DFT-r2SCAN gives Br_i diffusion in ruthenium monosilicide [Pm-3m, No. 221] (kick-out of Si by Br, highest saddle point for 3D diffusion, Br coordinated by 3 Si and 6 Ru, host Si atoms displaced from their lattice sites) a shortest Br-Si distance of 2.30 Å, a shortest Br-Ru distance of 2.48 Å and a distance of Br from the nearest ideal Si site (a vacated one) of 0.25 Å.